First-principles data

crystal & symmetry & method & result \\
\hline
cubic Ba$_{2}$BiScO$_{6}$ & Fm$\bar{3}$m & r2SCAN & calculated lowest direct bandgap including spin-orbit interaction 2.46 eV \\
Zr2BBi & P63/mmc & r2SCAN & mean Bader effective charge Q$_{B}$ of Zr 1.53 e; mean Bader effective charge Q$_{B}$ of B -2.14 e; mean Bader effective charge Q$_{B}$ of Bi -0.92 e \\
monoclinic K$_{8}$O$_{3}$Br$_{2}$ & C2/m & r²SCAN+rVV10 & density-of-states mass of conduction electrons 0.47 m_0; effective DOS N$_{c}$ (T = 300 K) 8e+18 cm^-3; energy separation to the next conduction band 1.49 eV; hole eff. mass 17 m_0; density of states effective mass of holes 17 m_0; effective DOS N$_{v}$ (T = 300 K) 1.7e+21 cm^-3 \\
CeAg3I8 & R-3m, #166 & r²SCAN+rVV10 & E$_{f}$ -0.65 eV atom⁻¹ \\
Rh5Zn4In & P4/mmm & r2SCAN & mean Bader effective charge Q$_{B}$ of Rh -0.51 e; mean Bader effective charge Q$_{B}$ of Zn 0.46 e; mean Bader effective charge Q$_{B}$ of In 0.70 e \\
orthorhombic RbPbRhF$_{6}$ & Imma & r²SCAN + spin-orbit coupling & r2SCAN-calculated gap including spin-orbit effects 1.32 eV \\
tetragonal PdCuGa$_{4}$ & I4/mcm & r2SCAN & average QTAIM atomic volume of Pd 17.9 Å^3; average QTAIM atomic volume of Cu 13.6 Å^3; average QTAIM atomic volume of Ga 15.9 Å^3 \\
orthorhombic Rb$_{2}$As$_{3}$ & Fmmm & r²SCAN + spin-orbit coupling & r2SCAN-calculated gap including spin-orbit effects 0.65 eV \\
USe2I2 & P-1, #2 & r²SCAN+rVV10 & shortest Se–Se distance 2.33 Å; NN U–Se separation 2.90 Å; NN U–I separation 3.10 Å \\
AcSeS & P21/c & r²SCAN+rVV10 & average QTAIM atomic volume of Ac 23.6 Å^3; average QTAIM atomic volume of Se 26.3 Å^3; average QTAIM atomic volume of S 29.6 Å^3 \\
tetragonal Hf$_{2}$Pt$_{9}$Ag & P4/mmm & r2SCAN & E$_{f}$ -0.79 eV atom⁻¹ \\
tetragonal Li$_{3}$Ba$_{2}$MgBi$_{4}$ & P$\bar{4}$m2 & r²SCAN+rVV10 & R(450 nm) 39 %; R(550 nm) 33 %; R(633 nm) 26 %; R(650 nm) 24 % \\